[HSE] TiNb5NiPt [Pmm2, #25], -0.75% biaxial strain in the (100) plane: density of states within about 0.2 eV of the Fermi energy = 0.481 states/eV per atom, E_strain = 2.379 meV atom⁻¹, average in-plane normal stress (+ tensile, − compressive) = -3.285 GPa
[HSE] Y2TaNbSn2 [P-4m2, #115]: density of states within about 0.2 eV of the Fermi energy = 0.792 states/eV per atom
[sX-LDA] Mg2Pt3Si [R-3m, #166]: density of states within about 0.2 eV of the Fermi energy = 0.163 states/eV per atom
[vdW-DF2] Ca2MgNi4Al3 [P-4m2, #115], -0.8% uniaxial strain along [001] (remark: doubtful): density of states within about 0.2 eV of the Fermi energy = 0.561 states/eV per atom
[GGA-PBEsol] TiNiCuAl [P-3m1]: density of states within about 0.2 eV of the Fermi energy = 0.530 states/eV per atom, isotropic shear modulus μ (Hill approximation) = 78.20 GPa, aggregate Young's modulus Y (VRH) = 201.0 GPa, second-order elastic constant C11 = 282.9 GPa, second-order elastic constant C12 = 102.5 GPa, second-order elastic constant C13 = 85.80 GPa
[r²SCAN] PdSn [Pnma, #62], +1.5% uniaxial strain along [100]: density of states within about 0.2 eV of the Fermi energy = 0.230 states/eV per atom, E_strain = 0.793 meV atom⁻¹, applied uniaxial stress (σ > 0 for tension) = 0.809 GPa
[WC] Ti3Fe4Ga [P4/mmm, #123]: density of states within about 0.2 eV of the Fermi energy = 0.624 states/eV per atom
[GGA-PBEsol] Ti3Fe2Co [Cm, #8]: density of states within about 0.2 eV of the Fermi energy = 0.924 states/eV per atom, DOS spin polarization near EF = 24.75 %, largest local spin magnetic moment μ_spin = 1.875 μB